* atomic Ta adsorbed on the Si/Ta-terminated (101) facet of Ta2Si (structure type CuAl2), ideal surface with the energetically preferred termination: r2SCAN + transition-state theory with r2SCAN vibrations (remark: this method missed its lab check on pure metals' adatoms; its lowest form is Ta on Si's site plus Si adatom; a lower path may exist; this ideal face wouldn't be stable in equilibrium) log₁₀(D_⊥ / cm² s⁻¹) of the defect at 300 °C, perpendicular to [-1-11] -25.4, lg(δD) for surface mass transport, δD in cm³/s, T = 100 °C, across [-1-11], stoichiometric crystal -52.1, lg(δD) for surface mass transport, δD in cm³/s, T = 300 °C, across [-1-11], stoichiometric crystal -37.7, lg(δD) for surface mass transport, δD in cm³/s, T = 400 °C, across [-1-11], stoichiometric crystal -33.7
* RhSi in Pnma, Si self-interstitial (Si_i): PBEsol + transition-state theory with r2SCAN vibrations (remark: the same calculation in r2SCAN missed its lab check on diffusion in compounds) log₁₀ of the defect's own diffusivity parallel to c (cm²/s, not multiplied by defect concentration) at 300 °C -5.6